Computed values

crystal & space group & system & theory & result \\
\hline
Sc4TiCd5 & P4/mmm & -1% biaxial strain in the (110) plane & r²SCAN & computed band-gap energy 0.0 eV \\
YCo2Si2 & I4/mmm & - & PET-MAD-S 1.6 (machine-learned potential) & cell volume per atom 14 Å³ per atom \\
PtHf$_3$S$_8$ & P$\bar{3}$m1, No. 164 & on the lattice of Hf3PtSe8 & HSE06+D3(BJ) & computed band-gap energy 1.9 eV \\
Sn$_4$Ag$_2$Co & C2/m, No. 12 & - & PET-OMat-S (machine-learned potential) & formation energy from the elements 0.0 eV/atom \\
C$_{10}$H$_6$As$_4$O$_4$ & Fmmm, No. 69 & +2.4% biaxial strain in the (001) plane, other dimensions held & r2SCAN+D3(BJ) & DOS near E$_F$ (about ±0.4 eV) 0.049 states/eV per atom \\
Mo$_2$Ta$_4$ZrHfC$_6$ & Pm, No. 6 & +0.75% biaxial strain in the (010) plane & MACE-MPA-0 (machine-learned potential) & cell volume per atom 13 Å³ per atom \\
Hf$_2$GeSiO$_8$ & I$\bar{4}$, No. 82 & - & PBE0@PBE & computed minimum direct energy gap 7.517 eV \\
Ga$_2$Sc$_3$La$_2$N$_7$ & I4mm, No. 107 & - & MACE-MPA-0 (machine-learned potential) & formation energy from the elements -1.1 eV/atom \\